{"compound": "Tb2S3", "space_group": "Pnma", "method": "HSE", "remark": "4f moments left out", "magnetic moment [μB per atom]": 0.0}
{"compound": "Cd5O6Zn", "space_group": "C2/m, #12", "method": "HSE06 (on a learned potential's structures, which DFT didn't relax again where its forces were small, with any size correction from that potential's own relaxations, and in HSE06's lattice)", "remark": "here with no correction for the supercell's size", "HSE06 migration energy for vacancy-mediated O diffusion along the most favorable pathway [eV]": 1.14}
{"compound": "CuLiO2(10-11) surface", "space_group": "R-3m, #166", "method": "r2SCAN+U+rVV10", "γ_surf [J/m^2]": 1.5}
{"compound": "ordered Mg1.5Cd0.5OF3", "space_group": "R-3, #148", "method": "r2SCAN+rVV10", "volume [Å³ per atom]": 11}